Simulation summary

Formula, Symmetry, Method, avg. Bader charge (Cu) [e], avg. Bader charge (Hf) [e], avg. Bader charge (F) [e]
Hf2CuF11, "C2/c, no. 15", r2SCAN meta-GGA, 1.83, 2.94, -0.70